{"compound": "reaction Me-amd* + O* → CH3NC(CH3)NCH2* + OH* on Ru(10-11)", "system": "Me-amd: N,N'-dimethylacetamidinate", "method": "harmonic transition-state theory on r2SCAN+rVV10//rev-vdW-DF2", "remark": "the same calculation in rev-vdW-DF2 missed its lab check on barriers", "base-10 logarithm of the per-site forward rate constant in s⁻¹ at 200 °C and unit coverages": -1.6, "base-10 logarithm of the per-site forward rate constant in s⁻¹ at 300 °C and unit coverages": 1.0, "base-10 logarithm of the per-site forward rate constant in s⁻¹ at 400 °C and unit coverages": 2.8, "base-10 logarithm of the per-site reverse rate constant in s⁻¹ at 300 °C and unit coverages": 1.4}
{"compound": "dissociation step *Al(CH3)Cl → *AlCl + *CH3 on the (0001) facet of Co", "method": "harmonic transition-state theory on rev-vdW-DF2", "remark": "this method missed its lab check on barriers; no saddle, as the path falls straight to the products", "log10(k_f/s⁻¹) at 200 °C": 9.9, "log10(k_f/s⁻¹) at 300 °C": 10.2, "log10(k_f/s⁻¹) at 400 °C": 10.4, "base-10 logarithm of the per-site reverse rate constant in s⁻¹ at 300 °C and unit coverages": 9.1}
{"compound": "the reaction C2H2* → CHC* + H* on Si-terminated C54-TiSi2(111)", "method": "harmonic transition-state theory on optB88-vdW//rev-vdW-DF2", "remark": "the same calculation in rev-vdW-DF2 missed its lab check on barriers", "log10(k_f/s⁻¹) at 200 °C": -4.2, "log10(k_f/s⁻¹) at 300 °C": -1.1, "log10(k_f/s⁻¹) at 400 °C": 1.0, "base-10 logarithm of the per-site reverse rate constant in s⁻¹ at 300 °C and unit coverages": 3.8, "log₁₀ of the surface reaction probability per collision from the gas phase at 300 °C": 0.0}
{"compound": "reaction Al(N(CH3)2)2(dmap)* → Al(N(CH3)2)(dmap)* + N(CH3)2* on Al/Ni-terminated NiAl(110)", "system": "dmap: 1-dimethylamino-2-propoxide", "method": "harmonic transition-state theory on r2SCAN+rVV10//rev-vdW-DF2", "remark": "the same calculation in rev-vdW-DF2 missed its lab check on barriers", "log10(k_f/s⁻¹) at 200 °C": 6.8, "log10(k_f/s⁻¹) at 300 °C": 7.8, "log10(k_f/s⁻¹) at 400 °C": 8.4, "base-10 logarithm of the per-site reverse rate constant in s⁻¹ at 300 °C and unit coverages": 7.8, "log₁₀ of the surface reaction probability per collision from the gas phase at 300 °C": 0.0}
{"compound": "the reaction Ti(NH3)I2* → Ti(NH2)(HI)I* on N/Ti-terminated TiN(100)", "method": "harmonic transition-state theory on rev-vdW-DF2", "remark": "this method missed its lab check on barriers; only an estimate, as no saddle converged", "log10(k_f/s⁻¹) at 200 °C": 2.2, "log10(k_f/s⁻¹) at 300 °C": 4.1, "log10(k_f/s⁻¹) at 400 °C": 5.4, "log10(k_−1/s⁻¹), reverse step, T = 300 °C": 13.1}
{"compound": "the reaction Al(dmap)Cl2* → Al(dmap)Cl* + Cl* on Al-terminated θ-CuAl2(001)", "system": "dmap: 1-dimethylamino-2-propoxide", "method": "harmonic transition-state theory on rev-vdW-DF2", "remark": "this method missed its lab check on barriers", "log10(k_f/s⁻¹) at 200 °C": 8.9, "log10(k_f/s⁻¹) at 300 °C": 9.6, "log10(k_f/s⁻¹) at 400 °C": 10.0, "base-10 logarithm of the per-site reverse rate constant in s⁻¹ at 300 °C and unit coverages": 9.7, "log₁₀ of the surface reaction probability per collision from the gas phase at 300 °C": 0.0}
{"compound": "reaction CH2CHCH* + O* → CH2CHC* + OH* on the Rh(111) surface", "method": "harmonic transition-state theory on rev-vdW-DF2", "remark": "this method missed its lab check on barriers", "base-10 logarithm of the per-site forward rate constant in s⁻¹ at 200 °C and unit coverages": 1.2, "base-10 logarithm of the per-site forward rate constant in s⁻¹ at 300 °C and unit coverages": 3.3, "base-10 logarithm of the per-site forward rate constant in s⁻¹ at 400 °C and unit coverages": 4.8, "base-10 logarithm of the per-site reverse rate constant in s⁻¹ at 300 °C and unit coverages": 3.6}
{"compound": "dissociation of adsorbed SiBr2I into SiBrI* and Br* on Si-terminated NbSi2(10-12)", "method": "harmonic transition-state theory on r2SCAN+rVV10//rev-vdW-DF2", "remark": "the same calculation in rev-vdW-DF2 missed its lab check on barriers", "log10(k_f/s⁻¹) at 200 °C": 9.7, "log10(k_f/s⁻¹) at 300 °C": 10.2, "log10(k_f/s⁻¹) at 400 °C": 10.6, "base-10 logarithm of the per-site reverse rate constant in s⁻¹ at 300 °C and unit coverages": 5.6}
{"compound": "surface reaction MoCl5* + Si* → MoCl4* + SiCl* on the Si-terminated Mo3Si(110) surface", "method": "harmonic transition-state theory on r2SCAN+rVV10//rev-vdW-DF2", "remark": "the same calculation in rev-vdW-DF2 missed its lab check on barriers; a lower path, on which other bonds change too, may exist", "base-10 logarithm of the per-site forward rate constant in s⁻¹ at 200 °C and unit coverages": 4.5, "base-10 logarithm of the per-site forward rate constant in s⁻¹ at 300 °C and unit coverages": 6.0, "base-10 logarithm of the per-site forward rate constant in s⁻¹ at 400 °C and unit coverages": 7.1, "base-10 logarithm of the per-site reverse rate constant in s⁻¹ at 300 °C and unit coverages": 4.5}
{"compound": "reaction Ti(CH3CH(CH3)O)* + H* → Ti* + CH3CH(CH3)OH* on Al-terminated γ-TiAl(110)", "method": "harmonic transition-state theory on optB88-vdW//rev-vdW-DF2", "remark": "the same calculation in rev-vdW-DF2 missed its lab check on barriers; the saddle is only one stage's, and another may be higher; DFT didn't follow the whole path", "base-10 logarithm of the per-site forward rate constant in s⁻¹ at 200 °C and unit coverages": -11.9, "base-10 logarithm of the per-site forward rate constant in s⁻¹ at 300 °C and unit coverages": -7.4, "base-10 logarithm of the per-site forward rate constant in s⁻¹ at 400 °C and unit coverages": -4.2, "base-10 logarithm of the per-site reverse rate constant in s⁻¹ at 300 °C and unit coverages": 9.8}
{"compound": "dissociation of adsorbed Al(CH3CH(CH2)CH3) into adsorbed Al and adsorbed CH3CH(CH2)CH3 on the Al-terminated Al3Ti(110) surface", "method": "harmonic transition-state theory on r2SCAN+rVV10//rev-vdW-DF2", "remark": "the same calculation in rev-vdW-DF2 missed its lab check on barriers", "log10(k_f/s⁻¹) at 200 °C": -0.3, "log10(k_f/s⁻¹) at 300 °C": 1.9, "log10(k_f/s⁻¹) at 400 °C": 3.6, "base-10 logarithm of the per-site reverse rate constant in s⁻¹ at 300 °C and unit coverages": 7.2}
{"compound": "formation of adsorbed Cp and SiCl2 from adsorbed cyclo[CH(SiCl2)CHCHCHCH] on silicon-terminated hexagonal MoSi2(10-11)", "method": "harmonic transition-state theory on RPBE//rev-vdW-DF2", "log10(k_f/s⁻¹) at 200 °C": 3.8, "log10(k_f/s⁻¹) at 300 °C": 5.5, "log10(k_f/s⁻¹) at 400 °C": 6.8, "base-10 logarithm of the per-site reverse rate constant in s⁻¹ at 300 °C and unit coverages": 5.6}
{"compound": "the reaction cyclo[CCHCHCCHCH]* → CHCHCCHCHC* on W(110)", "method": "harmonic transition-state theory on rev-vdW-DF2", "remark": "this method missed its lab check on barriers", "log10(k_f/s⁻¹) at 200 °C": 6.0, "log10(k_f/s⁻¹) at 300 °C": 7.3, "log10(k_f/s⁻¹) at 400 °C": 8.1, "log10(k_−1/s⁻¹), reverse step, T = 300 °C": -5.9}
{"compound": "dissociation step *CHCHC → *CHC + *CH on the (111) facet of Ir", "method": "harmonic transition-state theory on optB88-vdW//rev-vdW-DF2", "remark": "the same calculation in rev-vdW-DF2 missed its lab check on barriers", "log10(k_f/s⁻¹) at 200 °C": 0.4, "log10(k_f/s⁻¹) at 300 °C": 2.7, "log10(k_f/s⁻¹) at 400 °C": 4.3, "base-10 logarithm of the per-site reverse rate constant in s⁻¹ at 300 °C and unit coverages": 2.0}
{"compound": "bond scission of adsorbed NH2NH that gives NHNH* and H* on molybdenum (111)", "method": "harmonic transition-state theory on optB88-vdW//rev-vdW-DF2", "remark": "the same calculation in rev-vdW-DF2 missed its lab check on barriers", "log10(k_f/s⁻¹) at 200 °C": 5.8, "log10(k_f/s⁻¹) at 300 °C": 7.1, "log10(k_f/s⁻¹) at 400 °C": 8.0, "base-10 logarithm of the per-site reverse rate constant in s⁻¹ at 300 °C and unit coverages": 4.0}
{"compound": "reaction Ta(NH3)Cp(CO)2* → TaCp(CO)2* + NH3* on N-terminated ε-TaN(10-11)", "method": "harmonic transition-state theory on rev-vdW-DF2", "remark": "this method missed its lab check on barriers; a bond is so stretched that an adsorbate may be little more than its pieces; a pose with a barely broken bond is lower; the barrier may be far too high, as the path may not begin at the reactant's lowest pose; only an estimate, as no saddle converged", "log10(k_f/s⁻¹) at 200 °C": 11.2, "log10(k_f/s⁻¹) at 300 °C": 11.6, "log10(k_f/s⁻¹) at 400 °C": 12.0}